Task: estimate the MGGAC result for hexagonal zinc(II) selenide (-2.25% uniaxial strain along [1-100], other dimensions held).
Answer: mean electron mass 0.17 electron masses
When unstrained ZnSe (cubic, F-43m) is measured, the electron mass is 0.17 m_e.

Task: estimate the r²SCAN+D3(BJ) result for Ga3Se2S (P3m1, no. 156) (-0.75% biaxial strain in the (0001) plane) (remark: doubtful).
Answer: mean electron mass 0.53 electron masses

Q: What does HSE06 give for the magnesium manganese selenide MgMnSe2 (P-4m2, no. 115) (+1% biaxial strain in the (001) plane)?
A: The mean electron mass is 0.17 electron masses.

Q: What does rVV10 give for VS2H (R3m, no. 160)?
A: The mean electron mass is 1.03 electron masses.

Task: estimate the PBEsol result for C5RuSe5 (C2/c, no. 15).
Answer: mean electron mass 3.08 electron masses

Task: estimate the r2SCAN result for Mg4Hg3S6Se (R3m, no. 160).
Answer: mean electron mass 0.17 electron masses

Task: estimate the PBEsol result for zinc-blende beryllium sulphide (F-43m, no. 216).
Answer: mean electron mass 0.36 electron masses

Q: What does LDA give for C20H8Br2Mn2O8S2 (P-1, no. 2)?
A: The mean electron mass is 3.21 electron masses.

Task: estimate the r²SCAN+D3(BJ) result for CS14 (R-3m, no. 166).
Answer: mean electron mass 0.58 electron masses

Task: estimate the r²SCAN+D3(BJ) result for CSe2 (carbon diselenide) (Cmce, no. 64) (at 3 GPa).
Answer: mean electron mass 0.72 electron masses

Task: estimate the HSE06+D3(BJ) result for alpha-Bi2SeO5 (+1.8% shear strain between [001] and [100]) (remark: doubtful).
Answer: mean electron mass 0.65 electron masses

Q: What does PBEsol give for B4NPAs2 (P-4m2) (remark: doubtful: the gap is so narrow that the bands may be inverted)?
A: The mean electron mass is 0.29 electron masses.

Task: estimate the r2SCAN result for the magnesium scandium telluride MgSc2Te4 (Ama2, no. 40) (remark: doubtful).
Answer: mean electron mass 2.13 electron masses

Q: What does LAK give for Mg3ZnTi2Si2O12 (P1)?
A: The mean electron mass is 3.76 electron masses.

Task: estimate the r²SCAN+SOC result for LuSb2O4Cl (P4/mmm, no. 123).
Answer: mean electron mass 0.27 electron masses

Task: estimate the rVV10 result for Al4Te2SeS (R3m, no. 160).
Answer: mean electron mass 0.42 electron masses

Task: estimate the PBEsol+D3(BJ) result for C4H12CuN2O4 (P21/c) (at 0.5 GPa).
Answer: mean electron mass 4.40 electron masses

Task: estimate the PBEsol result for Pb2TiO4 (I4/mmm) (on the lattice of Ca2TiO4) (remark: doubtful).
Answer: mean electron mass 0.63 electron masses

Q: What does rVV10 give for CH3F2NOS (P-1, no. 2) (at 1 GPa)?
A: The mean electron mass is 1.27 electron masses.

Q: What does r2SCAN give for CaPb2Br6 (R-3m)?
A: The mean electron mass is 0.45 electron masses.

Q: What does optPBE-vdW give for ZrGeO4 (Cm)?
A: The mean electron mass is 0.61 electron masses.

Task: estimate the r²SCAN+rVV10 result for C6H2Br2N2O (P212121, no. 19) (at 2 GPa).
Answer: mean electron mass 3.37 electron masses

Task: estimate the PBEsol result for InGaAl8As4P6 (Pm, no. 6) (remark: doubtful).
Answer: mean electron mass 0.34 electron masses

Q: What does SCAN+rVV10 give for CaGaAsO (P63mc, no. 186) (remark: doubtful)?
A: The mean electron mass is 0.14 electron masses.

Q: What does r2SCAN give for the aluminum tin sulfide Al2SnS (I-42d, no. 122)?
A: The mean electron mass is 0.33 electron masses.

Q: What does SCAN+rVV10 give for TiS3 (titanium trisulfide) (P21/m, no. 11) (+1.5% shear strain between [010] and [001])?
A: The mean electron mass is 0.86 electron masses.

Q: What does HSE06+D3(BJ) give for C4H5BrN2O (P-1, no. 2)?
A: The mean electron mass is 3.16 electron masses.

Task: estimate the rev-vdW-DF2 result for La2GeCl2 (R-3m, no. 166) (+2.4% biaxial strain in the (0001) plane).
Answer: mean electron mass 0.43 electron masses

Task: estimate the r²SCAN+rVV10 result for WMo3S2Te6 (Imm2) (+0.5% biaxial strain in the (010) plane).
Answer: mean electron mass 0.60 electron masses

Q: What does vdW-DF-cx give for Tl2SnF2Cl4 (C2/m, no. 12) (+2% biaxial strain in the (001) plane, other dimensions held)?
A: The mean electron mass is 0.92 electron masses.

Task: estimate the PBEsol result for C24H56BiI9N4 (P-1, no. 2) (-1.5% uniaxial strain along [010]) (remark: doubtful).
Answer: mean electron mass 4.38 electron masses

Q: What does MGGAC give for SrCuSF (P4/nmm, no. 129)?
A: The mean electron mass is 0.40 electron masses.